Calculated properties

SrMgPt2O6 (P-31m), temperature: 300 / Boltzmann equation in PET-MAD, on a structure that the potential relaxed and DFT didn't / orientationally averaged κph at room temperature from the BTE with MLIP force constants: 9.25 W/m·K / largest principal value of the lattice thermal conductivity tensor at room temperature (machine learning interatomic potential, phonon BTE): 12.25 W/m·K / smallest principal value of the MLIP-based BTE lattice thermal conductivity tensor at room temperature: 3.24 W/m·K / ratio of largest to smallest principal lattice thermal conductivity at room temperature from the phonon Boltzmann equation with a machine-learnt potential: 3.78 / MLIP-BTE average κ_lat at room temperature with no isotope scattering: 9.44 W/m·K / MLIP-predicted mean relative line width of the phonon modes at room temperature from the Peierls-Boltzmann equation: 1.20 %
Ca2Pt3O8 (No. 166), temperature: 300 / Boltzmann equation in PET-MAD, on a structure that the potential relaxed and DFT didn't / orientationally averaged κph at room temperature from the BTE with MLIP force constants: 21.83 W/m·K / largest principal value of the lattice thermal conductivity tensor at room temperature (machine learning interatomic potential, phonon BTE): 26.01 W/m·K / smallest principal value of the MLIP-based BTE lattice thermal conductivity tensor at room temperature: 13.48 W/m·K / ratio of largest to smallest principal lattice thermal conductivity at room temperature from the phonon Boltzmann equation with a machine-learnt potential: 1.93 / MLIP-BTE average κ_lat at room temperature with no isotope scattering: 22.05 W/m·K / MLIP-predicted mean relative line width of the phonon modes at room temperature from the Peierls-Boltzmann equation: 0.77 %
Rb2VF4 (No. 139), temperature: 300 / Boltzmann equation in PET-OMat, on a structure that the potential relaxed and DFT didn't / orientationally averaged κph at room temperature from the BTE with MLIP force constants: 1.67 W/m·K / largest principal value of the lattice thermal conductivity tensor at room temperature (machine learning interatomic potential, phonon BTE): 1.98 W/m·K / smallest principal value of the MLIP-based BTE lattice thermal conductivity tensor at room temperature: 1.06 W/m·K / ratio of largest to smallest principal lattice thermal conductivity at room temperature from the phonon Boltzmann equation with a machine-learnt potential: 1.88 / MLIP-BTE average κ_lat at room temperature with no isotope scattering: 1.68 W/m·K / MLIP-predicted mean relative line width of the phonon modes at room temperature from the Peierls-Boltzmann equation: 7.50 %
YReB2 (No. 62), temperature: 300 / Boltzmann equation in PET-MAD, on a structure that the potential relaxed and DFT didn't (remark: without scattering by electrons; metallic, and in good metals electrons carry most of the heat; the lattice part leaves out scattering by electrons, so may be too high) / orientationally averaged κph at room temperature from the BTE with MLIP force constants: 21.08 W/m·K / largest principal value of the lattice thermal conductivity tensor at room temperature (machine learning interatomic potential, phonon BTE): 22.14 W/m·K / smallest principal value of the MLIP-based BTE lattice thermal conductivity tensor at room temperature: 19.36 W/m·K / ratio of largest to smallest principal lattice thermal conductivity at room temperature from the phonon Boltzmann equation with a machine-learnt potential: 1.14 / MLIP-BTE average κ_lat at room temperature with no isotope scattering: 21.33 W/m·K / 300 K lattice thermal conductivity (LTC) along a from the Peierls–Boltzmann equation using a machine-learned potential: 19.36 W/m·K